Simulation summary

TaMo3Se4S2Te2 (Cm, #8) / r²SCAN+D3(BJ) / V/N: 21.5 Å³ per atom